According to PET-MAD-S 1.6+D3(BJ) (machine-learned potential), In4Ga2Se5S (Cm) (remark: without LO-TO splitting) has a highest Γ-point phonon frequency of 315 cm-1.
According to DFT (PBEsol), the hexagonal Y₂O₂S(112̄0) surface (No. 164) (3.8 Å film) has an ionization potential of 4.99 eV.
At the PBE+D3(BJ) level, the (010) surface of Al2InGa2P3As2 (Cm) (8.0 Å film) shows an ionization potential of 5.24 eV.
At the PBEsol+D3 level, the BiSb(112̄0) surface (No. 160) (13.3 Å film) shows an ionization potential of 4.52 eV.